Calculated properties

## transition state of the gas-phase ligand exchange Pt(CH3)3Cp + BH3 → PtH(CH3)2Cp + BH2CH3, singlet PES
ωB97X-D3(BJ) results
Pt-C distance (breaking bond): 2.06 Å
Mayer bond order (MBO) of the Pt–C bond being broken: 0.80
B-H distance (breaking bond): 1.21 Å
Mayer bond order (MBO) of the B–H bond being broken: 0.84
interatomic distance R(Pt-H) of the incipient bond: 2.11 Å
Mayer bond order of the developing platinum–hydrogen bond: 0.11

## sapphire (Al2O3), V_{O}-V_{Al} complex, charge -1, atom: Al with 6 O at 1.83 to 1.98 Å, 2.4 Å from the defect
HSE06 ΔSCF on r²SCAN geometries results
remark: such values missed their lab check, which had only other elements
Al 2p core-level shift relative to the perfect crystal: -1.13 eV

## α-quartz SiO2, Pd_{i}, at the energy minimum of the migration path
HSE results
remark: a rival form or path lies close; not checked against measurements
V_rel (q = 0): 17.4 Å3

## the aqueous conversion of [Ni(C3H2O4)(OH)(H2O)3]⁻ (octahedral, triplet, ligand bound by 2 carboxyl O) to [Ni(C3H2O4)(OH)(H2O)4]⁻ (octahedral, triplet, ligand bound by 1 carboxyl O), balanced by liquid water; ligand, in any protonation state: malonate
PBE0-D3(BJ)/SMD//B3LYP-D4 with no outer waters results
remark: not checked against measurements
standard Gibbs free energy change at 25 °C: 10.4 kJ mol⁻¹

## bare W(110) slab, Mo atom (bonded to 5 Cl, and to 2 W of the surface) of intact adsorbed MoCl5, adsorbed at a surface density of 0.88 × 10¹⁴ per cm²
r²SCAN+rVV10 results
remark: may be in another magnetic state; at best metastable, as a reacted form is lower
smallest bonded Mo–Cl distance: 2.39 Å
largest bond length d(Mo–Cl): 2.59 Å
Mo–W bond length to the surface: 2.63 Å
Δz above the uppermost heavy atom of the adsorbate-free surface: 2.2 Å

## oxygen–arsenic neutral-atom pair in isolation, lowest state identified, atoms colliding head-on, vs. initial relative kinetic energy
scalar-relativistic r²SCAN results
remark: not checked against measurements
r_min at 1000 eV: 0.4038 Å
r_min at 3000 eV: 0.2594 Å

## amorphous InGaZnO4 (a-InGaZnO4), Zn atom (neighbours O at 1.96, 2.08 and 2.12 Å; H at 1.62 Å; nearest metal Zn at 2.88 Å; 1.62 Å from the defect) at an O vacancy holding one H (charge -1; as H on metal; the missing O was bonded to 1 In, 1 Ga and 1 Zn; nearest metals Ga at 1.4 Å, In at 1.7 Å, Zn at 2.2 Å, Zn at 3.3 Å and In at 3.5 Å)
r²SCAN results
remark: such values missed their lab check; a learned potential made the glass; metals trap two of the electrons, and in HSE06 such forms are almost never as stable as charge +1
C_Q (e²qQ/h) of ⁶⁷Zn: 21.3 MHz
EFG tensor asymmetry: 0.12

## dissociation of SiHCl2* into SiCl2* and H* on Si-terminated hexagonal MoSi2(10-11)
optB88-vdW//rev-vdW-DF2 results
remark: not checked against measurements
ΔrE for separately adsorbed species: -0.74 eV

## reaction [Zn(H2O)6]²⁺ + C4H2O4²⁻ ⇌ [Zn(C4H2O4)(H2O)5] + H2O in aqueous solution, ligand, in any protonation state: maleate
r²SCAN-D4/SMD//B3LYP-D4 with no outer waters results
remark: the same calculation in ωB97M-V/SMD missed its lab check; the method's mean absolute error on like measurements is 8.8 log units
log stability constant (log₁₀ K) at 25 °C: 11.7

## Hdmap adsorbed on Al-terminated θ-CuAl2(001), Hdmap: 1-dimethylamino-2-propanol
optB88-vdW//rev-vdW-DF2 results
remark: the same calculation in rev-vdW-DF2 missed its lab check
adsorption energy E_ads (negative = bound): -1.34 eV
formation energy referenced to gas-phase CH4, H2O, NH3 and H2: 3.14 eV

## Ru(0001) (clean surface), reaction HfCp(NMe2)3 → C11H22HfN3* + H* (by C-H scission; HfCp(NMe2)3 = (cyclopentadienyl)tris(dimethylamido)hafnium) at a full inhibitor layer of ethanol (bound by EtOH → C2H5O* + ½ H2; 5.7 per nm²), simulation cell cross-section 1.57 nm²
r²SCAN+rVV10 results
remark: an unconfirmed saddle; the inhibitors move aside, over an unknown barrier
C–H distance between the reacting atoms in the transition state: 1.87 Å
H–Ru distance between the reacting atoms in the transition state: 1.75 Å
C–Ru distance between the reacting atoms in the transition state: 2.68 Å

## wurtzite-type AlN with beryllium substituted on 4.17% and silicon on 4.17% of the cation sites, zero stress, one Al44Be2Si2N48 special quasirandom structure (SQS)
HSE results
remark: not checked against measurements
a: 3.088 Å
c-axis lattice parameter: 4.943 Å

## the gas-phase reaction TiCl3 → TiCl2 + Cl
a collision-limit estimate on r²SCAN-D4//PBE0-D3(BJ) results
remark: not checked against measurements
log₁₀ of the upper-bound high-pressure-limit rate coefficient in s⁻¹ at 200 °C: -33.4
log₁₀ of the upper-bound high-pressure-limit rate coefficient in s⁻¹ at 300 °C: -24.6
log₁₀ of the upper-bound high-pressure-limit rate coefficient in s⁻¹ at 400 °C: -18.5

## amorphous mixed oxide of indium, gallium and zinc in the atomic proportions 5:1:6, hydroxyl's O at interstitial H (charge -1; with two electrons trapped on metals)
LAK ΔSCF on r²SCAN geometries results
remark: a learned potential made the glass; without the cell's charged background, about 0.2 eV higher per unit of positive charge; most sites may ionize in a larger cell; some sites aren't minima in HSE06; most sites include a lasting rearrangement of the glass; most sites are probably less stable than at charge +1
O 1s ⟨ΔEb⟩ over 16 sites (zero at the mean O binding energy of the film without defects): 1.23 eV
lowest O 1s core-level shift among 16 sites, relative to the mean O 1s binding energy of the defect-free film: 0.43 eV
XPS binding-energy shift of O 1s from the oxygen average in the defect-free film (highest value among 16 sites): 2.54 eV
ΔEB(O 1s) averaged over the 4 sites with a first coordination shell of 2 In and 1 Zn, measured from the mean O value in the film without defects: 1.42 eV
ΔEB(O 1s) averaged over the 5 sites with a first coordination shell of 1 In and 1 Zn, measured from the mean O value in the film without defects: 0.67 eV
ΔEB(O 1s) averaged over the 4 sites with a first coordination shell of 1 In and 2 Zn, measured from the mean O value in the film without defects: 1.82 eV

## amorphous mixed oxide of indium, gallium and zinc in the atomic proportions 1:3:6, Zn atom (bonded to 5 O; 3.06 Å from the defect) at an O vacancy holding one H (charge +1; as H on metal; the missing O was bonded to 2 Ga and 2 Zn; nearest metals Ga at 1.8 Å, Ga at 2.3 Å, Zn at 2.3 Å, Zn at 2.5 Å and Zn at 3.2 Å)
LAK on r²SCAN geometries results
remark: such values missed their lab check; a learned potential made the glass
C_Q (e²qQ/h) of ⁶⁷Zn: 22.3 MHz

## rutile GeO2 (space group P42/mnm), interstitial As
HSE results
remark: a lower state may be missing; the guest may have taken a host atom's site; an unsure finite-size correction; the host's gap may be too narrow; this method missed its lab check
(+5/+3) CTL above the VBM: 1.81 eV
(+5/+3) CTL below the CBM: 1.99 eV

## H-covered AlN(000-1) surface, reaction Ga(C2H5)3(g) + H* → Ga(C2H5)2* + C2H6(g) (exchange with a surface group; the molecule's C atom bonds to the surface group's H atom, and the rest of the molecule stays on the surface) at a surface N atom, θ_H = 0.75 ML, cell area 1.00 nm²
transition-state theory on ωB97M-V//r²SCAN+rVV10 results
remark: not checked against measurements
log10 of the rate coefficient in s⁻¹ for crossing the barrier out of the adsorbed state at 1100 °C: 8.3
log10 of the rate coefficient in s⁻¹ for crossing the barrier out of the adsorbed state at 1350 °C: 9.1
log10 of the rate coefficient in s⁻¹ for crossing the barrier out of the adsorbed state at 1600 °C: 9.7

## Al2LaGe2 (space group P-3m1), after r2SCAN structural relaxation
r²SCAN + Boltzmann transport with a constant mean free path results
remark: this method missed its lab check; so anisotropic that a polycrystal's value can lie far from the mean
1/(e·abs(mean RH)) at 295 K: 1.09 ×10²² cm⁻³
μH/λ at 295 K (mean free path λ in nm): 3.11 cm2/V·s

## elementary step CH3CCHCCH* + * → CH2CCHCCH* + H* on Mo(321)
rev-vdW-DF2 results
carbon-hydrogen distance in the activated complex (bond being broken): 1.52 Å
ν‡ (magnitude of the imaginary frequency, fixed slab): 989 cm^-1
net Bader charge on the adsorbate in the activated complex: -1.88 e
ZPE correction to Ea,fwd: -0.13 eV

## process e⁻ + WF5(NCO) → WF5⁻ + NCO (DEA, gas phase)
ωB97M-V//ωB97X-D3(BJ) results
remark: not checked against measurements; far from the other functionals
thermodynamic threshold (T = 0 K): 1.20 eV

## the aqueous cleavage of the B-O bond of [B(OH)3-OSiH3]⁻ (a cluster model of borosilicate glass) by OH⁻, 3 further explicit waters, etchant at 1 mol/L, dissociative path
DLPNO-CCSD(T)/CBS//B3LYP-D4 plus ωB97M-V/SMD solvation results
remark: this method missed its lab check; continuum solvation is poor at so high a charge
G(reactant complex) − G(separated reactants) at 25 °C: 37.4 kJ mol⁻¹
Gibbs energy of the first transition state relative to the separated reactants (B-O breaks, 25 °C): 62.8 kJ/mol
G(intermediate) − G(separated reactants) at 25 °C (bond cleaved, no new bond in its place): 30.9 kJ mol⁻¹
ΔG‡(TS2) with respect to the separated reactants for B–O bond formation at 25 °C: 62.5 kJ mol⁻¹
G_rel of the product complex (25 °C, reference: infinitely separated reactants): 7.2 kJ mol⁻¹

## bare Ir(111) slab, C atom (bonded to H and 2 C, and to Ir of the surface) of intact adsorbed acetylacetone (enol), adsorbed at a surface density of 0.98 × 10¹⁴ per cm²
r²SCAN+rVV10 results
bond distance R(C–H): 1.09 Å
minimum C–C bond length: 1.44 Å
longest C–C bond length: 1.49 Å
C–Ir bond length to the surface: 2.17 Å
Δz above the uppermost heavy atom of the adsorbate-free surface: 2.2 Å

## the aqueous cleavage of the Si-O bond of Si(OSiH3)3-OH (a cluster model of SiO2) by NH2OH (by its O), 3 further explicit waters, etchant at 1 mol/L, associative path
ωB97M-V/C-PCM//B3LYP-D4 results
remark: this method missed its lab check; in ωB97M-V/SMD it lies below a neighboring minimum, so is no barrier from that side
Gibbs free energy of the second transition state (H transfer) relative to the separated reactants at 25 °C: 74.5 kJ mol⁻¹

## wurtzite-type AlN with beryllium substituted on 25% and titanium on 25% of the cation sites, σ = 0, monodomain, single SQS configuration, Al24Be12Ti12N48
LDA results
remark: not checked against measurements; linear only in small strains
C11: 325 GPa
C12: 156 GPa
C13: 138 GPa
C33: 195 GPa
C44: 113 GPa